DFT results

| formula | system | functional | remark | result |
|---|---|---|---|---|
| a Si vacancy with added 4 H near the interface of SiO2 on the polar faces of 4H-SiC | 0.7 Å into the 4H-SiC from interface 1, the Si face, (0001), of 4H-SiC against SiO2 | HISS | one site in one model; a metastable level in HSE06; the defect moves or rebonds away from this site; includes a wider rearrangement of the stack; its depth differs with its charge; the same calculation in HSE06 missed its lab check | ε(+4/+3) − E_VBM, 4H-SiC 0.13 eV |
| O interstitial near the Al2O3/4H-SiC(0001) interface | 5.0 Å into the 4H-SiC from interface 2, the C face, (000-1), of 4H-SiC against Al2O3, bonded to 1 C + 2 Si at charge +2, bonded to 3 Si at charge -2 | r2SCAN | one site in one model; one charge is only metastable; the same calculation in HSE06 missed its lab check | ε(+2/+1) − E_VBM, 4H-SiC -0.52 eV; ε(+1/0) − E_VBM, 4H-SiC -0.21 eV |